{"formula": "BiScSe₂Te", "case": "2D slab", "xc": "PBEsol", "E_vac − E_VBM [eV]": 5.95}
{"formula": "MoO₂Br₂", "case": "2D slab, in-plane strain: +0.5%, biaxial", "xc": "PBE", "E_vac − E_VBM [eV]": 6.99}
{"formula": "Pb2SSe", "case": "sheet, +1% biaxial strain in its plane", "xc": "revPBE", "E_vac − E_VBM [eV]": 4.57}
{"formula": "Ge₂PBr", "case": "2D slab, in-plane strain: -1.2%, biaxial", "xc": "PBEsol", "E_vac − E_VBM [eV]": 5.51}